Calculated properties

Sc<sub>4</sub>HfAl<sub>2</sub> (R-3m) by MS0 => density of states within about 0.2 eV of the Fermi energy 0.951 states/eV per atom